Computed values

rhombohedral LaAlO3 (R-3c), interstitial H next to interstitial H, charge +2, Ci symmetry, local vibrational mode: the 5th highest of 5, shared by the defect's H and H by r2SCAN meta-GGA → fraction of the mode's kinetic energy on one of the two H atoms of the defect 0.37, proportion of the vibrational mode's kinetic energy carried by the other atom of the defect's H pair 0.35, inclination to the c axis of the motion of one atom of the defect's hydrogen pair 56 °
cubic Y2O3 (Ia-3), point defect Bi_Y, yttrium site having 6 oxygen neighbours, mean distance 2.28 Å, excess of spin-up over spin-down worth 1 μB at charge +1 and 0 μB at charge 0 by DD-r2SCAN + one-dimensional multiphonon theory with HSE06 coupling (remark: one charge is never the lowest (negative U); the host also self-traps holes; such values missed their lab check badly, and real capture can be far faster) → direct multiphonon hole capture cross-section at 300 K, charge state 0 1.1e-19 cm²
Si(100)(2×1) with OH–Si–Si–H dimers all oriented the same way in the row, after F replaces 0.8 OH/nm², recoil ejection of SiF from the surface, SiF group with 3 Si–Si bonds to the solid and its Si at 2.11 Å below the outermost atom, launched as a whole along the outward normal, 1.18 nm² surface cell, T = 0 K by RPBE on r2SCAN geometries (remark: the same calculation in r2SCAN missed its lab check on differences between elements' cohesive energies) → unrelaxed removal energy of neutral SiF (all atoms fixed) 5.67 eV
a-HfAl2O5, one Kr atom by PBE0-D3(BJ) on r2SCAN+rVV10 geometries (remark: not checked against measurements; a learned potential made the glass; in some cells counted from a lower form of the glass) → insertion energy at the most favorable site (from the gas phase, negative when bound, median across 5 cells) 1.65 eV
gaseous SiCl3(hfac), name: trichloro(hexafluoroacetylacetonato)silane by G0W0@ωB97X-D3(BJ)//ωB97X-D3(BJ) (remark: not checked against measurements) → binding energy of occupied level 23, counted from the highest, with levels of like energy grouped 20.8 eV, binding energy of occupied level 24, counted from the highest, with levels of like energy grouped 20.9 eV, binding energy of occupied level 25, counted from the highest, with levels of like energy grouped 21.6 eV, binding energy of occupied level 26, counted from the highest, with levels of like energy grouped 22.7 eV, binding energy of occupied level 27, counted from the highest, with levels of like energy grouped 24.3 eV, binding energy of occupied level 28, counted from the highest, with levels of like energy grouped 25.2 eV
one strontium atom on an unsupported 1T-phase HfSe2 monolayer with one selenium vacancy on the upper side by RPBE on r2SCAN+rVV10 geometries (remark: the same calculation in r2SCAN+rVV10 missed its lab check; may not be converged) → saddle-point energy for passing through, measured from the free-atom limit 0.63 eV, energy difference between the penetration transition state and an adatom on the pristine sheet, positive if the transition state is higher 3.31 eV
decomposition of adsorbed BOC(CH3)(CHC(CH3)(O)) to adsorbed acetylacetonate and adsorbed atomic boron on the (100) surface of iridium, acac: acetylacetonate by RPBE//rev-vdW-DF2 (remark: not checked against measurements) → energy change of the surface reaction, each species adsorbed on its own 0.15 eV
Ta2Si (I4/mcm), suspended (100)-oriented film, 0.72 nm in thickness,, 7 atomic planes, both outermost planes Si, [001] transport at 300 K by r2SCAN meta-GGA (remark: not checked against measurements) → width-normalized ballistic conductance at ΔE_F = -0.2 eV 7.26 G₀/nm, width-normalized ballistic conductance at ΔE_F = -0.1 eV 8.20 G₀/nm, width-normalized ballistic conductance at ΔE_F = +0.1 eV 6.04 G₀/nm, width-normalized ballistic conductance at ΔE_F = +0.2 eV 5.08 G₀/nm
single interstitial Sb atom in a-La2O3, energetically preferred site of each cell, arithmetic mean over cells by PBEsol on r2SCAN geometries (remark: not checked against measurements; a learned potential made the glass; this method may prefer other sites) → transition level (3+/+) above E_v 1.97 eV, transition level (+/-) above E_v 2.06 eV
amorphous InGaZnO4 with 6.9 OH groups/nm², surface O atom (bonded to 2 Zn, and to Zr of the adsorbate; accepting an H bond from O; 1.7 Å below the adsorbate-free surface's top heavy atom) beside the adsorbed product of the step O-H* + O-Zr(NMe2)3* → (O)2Zr(NMe2)2* + HNMe2 (earlier: Zr(NMe2)4 binds at O-H and loses NMe2 as HNMe2), 0.86 nm⁻² coverage by HSE06 ΔSCF on r2SCAN+rVV10 geometries (remark: its lab check passed, but had no case like this; one small patch, and a learned potential made the glass; the surface is metastable, as it has a lower form; the product may have lower forms) → BE(O 1s) relative to E_vac of the surface prior to adsorption (single-line experimental calibration) 534.26 eV, O 1s core-level shift with respect to the substrate line -0.28 eV
breaking of the Ga-O bond in a cluster model of Ga2O3, GaCl2(H2O)-OGa(OH)2(H2O), on reaction with OH⁻ in the aqueous phase, microsolvated by 3 additional H2O, c(etchant) = 1 mol/L, bond hydrolysis by B3LYP-D4/C-PCM (remark: this method missed its lab check; the metal has fewer neighbors than in many solids, so may react far more easily than its film; the metal may hold too few waters; ωB97M-V's barriers on metals are below measured ones; forms with a further bridge, which can be much lower, were left out) → increase in Gibbs energy at 25 °C across the pair of points setting the barrier in ωB97M-V 33.2 kJ/mol
adsorbate-free Pd(111), C atom (bonded to H and 2 C, and to Pd of the surface; one of 3 alike) of intact adsorbed pyridine, 0.95 nm⁻² coverage by PBEsol ΔSCF on r2SCAN+rVV10 geometries (remark: not checked against measurements) → core-level C 1s binding-energy shift (relative to C bonded to H and 2 C in gaseous pyridine, a mean over 3 such atoms, after adding the adsorbate-free surface's work function) -1.22 eV